Simulation summary

Q: What does r²SCAN on r²SCAN+rVV10 geometries give for a surface Ir atom (bonded to H and 9 Ir, and to C and B of the adsorbate; 0.1 Å above the adsorbate-free surface's top heavy atom) beside reacted BMe3 (split into C2H6B (on Ir) and CH3 (on Ir)) on pristine Ir(111) (θ = 0.98 nm⁻²) (remark: other products may be lower)?
A: The Bader charge of Ir (ground state) is 0.07 e and the Bader charge of Ir (with the core hole, counting its charge) is -0.08 e.